formula & symmetry & system & functional & remark & result \\
\hline
Ta$_{3}$WO$_{6}$ (tantalum tungsten oxide) & R3, #146 & Ta-site Hf ($\mathrm{Hf_{Ta}}$) (site 3 of 3), 1 out of 12 & HSE12 & doubtful: the cells may differ in a second way, such as a distortion that only some of them made, so their differences needn't come from the stated change & electronic density of states near the Fermi level (within about 0.4 eV) 0.140 states/eV per atom \\
Hf$_{3}$O (hafnium oxide) & P6$_{3}$22, #182 & - & DFT-LDA & - & electronic density of states near the Fermi level (within about 0.4 eV) 0.580 states/eV per atom \\
ordered Hf$_{0.5}$Zr$_{0.25}$Ti$_{0.25}$N & P4mm, #99 & - & r2SCAN-L & - & electronic density of states near the Fermi level (within about 0.4 eV) 0.376 states/eV per atom \\
BaMg$_{5}$Au$_{2}$ intermetallic & Immm, #71 & - & r²SCAN & - & atomic volume 24.6 Å^3/atom \\